Q: What does r2SCAN on r2SCAN+rVV10 geometries give for an isolated slab with 6 metal-atom layers built from bulk P42/nmc HfO₂ in the (101) orientation (indexed using lattice constants 3.6 × 3.6 × 5.2 Å, uncoated, 1 V_O and 2 Hf-site Y per lateral cell of 45 Å², dopants confined to the outermost cation plane) (remark: not checked against measurements; the doped film is only metastable)?
A: The dissolution energy of bixbyite Y₂O₃ with displaced host cations forming monoclinic HfO₂ is -0.885 eV per Y and the change in the vacuum level difference across the slab relative to the undoped slab (surface closer to the dopants minus surface farther away) is -0.11 eV.

Q: What does LDA on r2SCAN+rVV10 geometries give for an isolated slab with 6 metal-atom layers built from bulk P42/nmc ZrO₂ in the (101) orientation (Miller indices based on a 3.6 × 3.6 × 5.2 Å unit cell, unpassivated, 2 Y_Zr + 1 V_O per 45 Å² cell, Y in the first subsurface cation layer) (remark: not checked against measurements)?
A: The dissolution energy of bixbyite Y₂O₃ with displaced host cations forming monoclinic ZrO₂ is -0.583 eV per Y and the change in the vacuum level difference across the slab relative to the undoped slab (surface closer to the dopants minus surface farther away) is -0.95 eV.